DFT results

We ran r2SCAN+rVV10 on C7H16N2O4 (space group P21) and found that its 2p-projected electron count per N site in the occupied bands is 3.9 and its band center ε_2p − E_VBM of occupied N states is -6.83 eV.
When rhombohedral Y8Ge3BiTe4 (space group R-3m) is calculated with r2SCAN+rVV10, the unscreened intraband plasma energy is 2.70 eV, the minimum unscreened ħω_p over polarizations is 2.63 eV, the lowest plasmon energy is 0.70 eV, the width Δ(ħω) of the transparency band above the plasmon is 0.23 eV, the fraction of incident sunlight absorbed by an opaque specimen is 63 % and the visible light transmittance of a 10 nm film is 39 %.
When Rb2LaPuO6 (space group Fm-3m) is calculated with r2SCAN meta-GGA, the net spin moment is 0.00 Bohr magnetons per atom.
When orthorhombic HgBaK2As2 (space group Pmc2_1) is calculated with r2SCAN+rVV10, the 3p-projected electron count per K site in the occupied bands is 6.0, the K 3p-band center vs. E_F (occupied states) is -15.11 eV, the 5p-projected electron count per Ba site in the occupied bands is 6.0, the Ba 5p-band center vs. E_F (occupied states) is -13.29 eV, the 5d-projected electron count per Hg site in the occupied bands is 9.9 and the Hg 5d-band center vs. E_F (occupied states) is -7.27 eV.
When trigonal Zn2Cu2La3As4 (space group P-3m1) is calculated with r2SCAN meta-GGA, the plasma frequency ω_p is 2.98 eV, the Fermi-surface rms average of v_F is 3.18 ×10⁵ m/s, the product of electrical resistivity ρ and carrier mean free path λ is 19.7 ×10⁻¹⁶ Ω m², the plasma frequency along the direction where it is lowest is 1.99 eV, the maximum plasma frequency is 3.36 eV and the resistivity scaling figure of merit ρλ for the best axis is 16.3 ×10⁻¹⁶ Ω m².
When C4H10O6Zn (space group C2/c) is calculated with r2SCAN+rVV10 shifted to the HSE06 gap, the n_a(589 nm) is 1.49, the n_b(589 nm) is 1.58 and the refractive index at 589 nm for light polarized along c is 1.64.
We ran HSE06 hybrid DFT on Na2PbUSe4 (space group P2/m) and found that its calculated direct band gap is 2.00 eV.
When monoclinic AcHF10B2 (space group P2_1/m) is calculated with r2SCAN meta-GGA, the average partial charge on actinium by Bader partitioning is 2.58 e, the average partial charge on boron by Bader partitioning is 2.53 e, the average partial charge on hydrogen by Bader partitioning is 0.77 e and the average partial charge on fluorine by Bader partitioning is -0.84 e.
We ran r2SCAN meta-GGA on tetragonal Cu3IrMg4 (space group P4/mmm) and found that its stiffness coefficient c11 is 177 GPa, its stiffness coefficient c12 is 17.0 GPa, its stiffness coefficient c13 is 84.0 GPa, its stiffness coefficient c33 is 111 GPa, its stiffness coefficient c44 is 72.9 GPa and its stiffness coefficient c66 is 5.9 GPa.
We ran r2SCAN+rVV10 shifted to the HSE06 gap on monoclinic C11H21NO7 (space group P2_1) and found that its direct absorption onset at α = 1 μm⁻¹ is 5.99 eV, its calculated offset of the absorption onset above the band gap is 0.56 eV, its direct absorption onset at α = 10 μm⁻¹ is 6.57 eV, its direct optical absorption coefficient α at λ = 589 nm is 0.00 per μm and its ideal solar cell efficiency η (thickness L = 0.5 μm, direct absorption) is 0.0 %.
We ran r2SCAN + spin-orbit coupling on L10 IrMn and found that its orbital contribution to the Mn magnetic moment with spins oriented along the c axis is 0.046 μ_B and its μ_orb of Mn (spins ∥ a) is 0.067 μ_B.
When triclinic MnPO3F·2H2O (space group P-1) is calculated with r2SCAN+U+rVV10, the Néel transition temperature is 4.6 K, the mean-field estimate of the ordering temperature is 8.1 K, the θ_CW is -5.5 K, the energy width of the spin-wave spectrum is 0.94 meV, the maximum magnon velocity is 0.46 km/s and the magnon velocity (minimum) is 0.17 km/s.
When Cu2S (space group R-3m) is calculated with r2SCAN meta-GGA, the average partial charge on copper by Bader partitioning is 0.36 e and the average partial charge on sulfur by Bader partitioning is -0.72 e.
When rhombohedral Al7Au2Y3 (space group R-3m) is calculated with r2SCAN meta-GGA, the 4d-projected electron count per Y site in the occupied bands is 2.2, the Y 4d-band center vs. E_F (occupied states) is -2.01 eV, the 5d-projected electron count per Au site in the occupied bands is 9.6, the Au 5d-band center vs. E_F (occupied states) is -5.80 eV, the 3p-projected electron count per Al site in the occupied bands is 2.3 and the Al 3p-band center vs. E_F (occupied states) is -3.45 eV.
We ran r2SCAN meta-GGA on Co2Ni5Pt2 (space group C2/m) and found that its V/N is 11.8 Å³/atom.
We ran r2SCAN meta-GGA on tetragonal In2TeO6 (space group P4_2/mnm) and found that its average Bader volume of In is 11.5 Å³, its average Bader volume of Te is 8.6 Å³ and its average Bader volume of O is 13.3 Å³.
We ran HSE06 hybrid DFT on RbNaZnS2 (space group C2/c) and found that its calculated direct band gap is 3.52 eV and its calculated band gap with SOC is 3.52 eV.
We ran r2SCAN meta-GGA on Ca5Ga2Bi (space group I4/mcm) and found that its calculated band gap with SOC is 0.00 eV.
We ran HSE06 hybrid DFT on cubic CrRu2Si (space group Fm-3m) and found that its calculated direct band gap is 0.57 eV.
We ran r2SCAN+U shifted to the HSE06 gap on monoclinic VK2H2F8 (space group P2_1/c) and found that its direct absorption onset at α = 1 μm⁻¹ is 6.23 eV, its calculated offset of the absorption onset above the band gap is 2.78 eV, its direct absorption onset at α = 10 μm⁻¹ is 6.45 eV, its direct optical absorption coefficient α at λ = 589 nm is 0.00 per μm and its ideal solar cell efficiency η (thickness L = 0.5 μm, direct absorption) is 0.2 %.
We ran r2SCAN+rVV10 shifted to the HSE06 gap on orthorhombic PuBa2RbBr8 (space group Pmmm) and found that its long-wavelength refractive index is 1.76, its optical permittivity ε_opt is 3.10, its n(589 nm) is 1.79, its birefringence Δn at long wavelengths is 0.014, its optical birefringence at 589 nm is 0.014 and its V-number is 38.
We ran r2SCAN meta-GGA on monoclinic Sn3Hf2Sc4N3 (space group C2/c) and found that its product of resistivity and electron mean free path along the least favourable axis is 34.8 ×10⁻¹⁶ Ω m².
When tetragonal ordered BaMgGe0.5Si0.5 (space group P4mm) is calculated with r2SCAN meta-GGA, the magnitude of the Ge quadrupole coupling constant is 12.7 MHz, the highest nuclear quadrupole resonance frequency of germanium is 2.11 MHz, the silicon electric field gradient (V_zz) is 0.79 ×10²¹ V/m² and the EFG asymmetry parameter η at the Si site is 0.00.
We ran r2SCAN meta-GGA on tetragonal Sn4Pd3IrLa2 (space group P-4m2) and found that its 4d-projected electron count per Pd site in the occupied bands is 9.3, its Pd 4d-band center vs. E_F (occupied states) is -3.50 eV, its 5s-projected electron count per Sn site in the occupied bands is 1.4, its Sn 5s-band center vs. E_F (occupied states) is -7.83 eV, its 5p-projected electron count per Sn site in the occupied bands is 2.7 and its Sn 5p-band center vs. E_F (occupied states) is -3.09 eV.
We ran r2SCAN meta-GGA on monoclinic GaSc2Ge (space group P2_1/m) and found that its magnitude of the Ge quadrupole coupling constant is 19.5 MHz and its highest nuclear quadrupole resonance frequency of germanium is 3.24 MHz.
When monoclinic Ce2SCl4 (space group C2/c) is calculated with HSE06 hybrid DFT, the max. abs. magnetic moment per Ce atom (within atomic spheres) is 0.98 μ_B.
When hexagonal Al3RhY2 (space group P6_3/mmc) is calculated with r2SCAN meta-GGA, the average partial charge on yttrium by Bader partitioning is 1.50 e, the average partial charge on rhodium by Bader partitioning is -3.06 e and the average partial charge on aluminum by Bader partitioning is 0.02 e.
When monoclinic Fe2TmO4 (space group C2/m) is calculated with r2SCAN+U, the stiffness coefficient c11 is 253 GPa, the stiffness coefficient c12 is 134 GPa, the stiffness coefficient c13 is 134 GPa, the stiffness coefficient c22 is 257 GPa, the stiffness coefficient c23 is 125 GPa and the stiffness coefficient c33 is 217 GPa.
We ran r2SCAN+rVV10 shifted to the HSE06 gap on monoclinic ScBi2Tl3S6 (space group C2/m) and found that its calculated offset of the absorption onset above the band gap is 0.78 eV, its direct absorption onset at α = 10 μm⁻¹ is 2.56 eV, its direct optical absorption coefficient α at λ = 589 nm is 0.32 per μm and its ideal solar cell efficiency η (thickness L = 0.5 μm, direct absorption) is 11.4 %.
When monoclinic Pt2Pd3Fe (space group P2_1/m) is calculated with r2SCAN meta-GGA, the Fe-site μ_spin magnitude (incl. SOC) is 3.46 μ_B, the Pd-site μ_spin magnitude (incl. SOC) is 0.29 μ_B, the Pt-site μ_spin magnitude (incl. SOC) is 0.30 μ_B and the total spin magnetic moment with spin-orbit coupling is 4.80 μB per formula unit.
We ran HSE06 hybrid DFT on tetragonal CuBa2O2F2 (space group I4/mmm) and found that its max. abs. magnetic moment per Cu atom (within atomic spheres) is 0.66 μ_B.
When monoclinic ZrPu2Cs3Se6 (space group C2/m) is calculated with r2SCAN+rVV10, the site-resolved magnetic moment (Pu) is 5.01 μ_B and the site-resolved magnetic moment (Zr) is 0.24 μ_B.